First-principles data

Compound & Symmetry & Case & Method & MLIP work of adhesion to MgO(001) (MLIP-relaxed structure, no DFT relaxation) [J/m2] & Wetting ratio with MgO(001) from a machine-learned potential (structure relaxed with that potential, not with DFT) & Interface energy with MgO(001) (MLIP, on an MLIP-relaxed structure without DFT relaxation) [J/m2] \\
\hline
Co$_{2}$Sn$_{3}$S$_{3}$ & R-3, no. 148 & partner: MgO(001) & a learned potential, on a structure that it relaxed and DFT didn't & 0.18 & 0.070 & 2.20 \\